Calculated properties

Task: estimate the r²SCAN result for S-site Te at the (111) ISF in ZnS (F-43m) (in the q = 0 charge state).
Answer: Q_Bader(Te), site nearest the fault plane -0.63 e, nearest-neighbor distance of Te on the site nearest the fault plane 2.559 Å, Bader charge of Te far from the fault -0.62 e, shortest bond length of Te in the bulk-like region away from the fault 2.556 Å and relaxation volume far from the fault 15.7 Å³

Task: estimate the r²SCAN result for Cd-site In in zincblende CdTe (F-43m) (charge +1, atom: Te with 1 In at 2.83 Å and 3 Cd at 2.89 Å, 2.8 Å from the defect).
Answer: net Bader charge on Te in the ground state -0.59 e and change in Te Bader charge relative to the perfect crystal 0.01 e